DFT results

## an O dangling bond (backed by one Si) near the interface of SiO2 on the polar faces of 4H-SiC, 3.3 Å into the amorphous SiO2 from interface 1, the Si face, (0001), of 4H-SiC against SiO2, total charge 0, reaction: O-H → bare O + H on a nearby anion
HSE06 results
remark: one path at one site in one model; not checked against measurements
energy barrier from the initial state to the transition state: 2.64 eV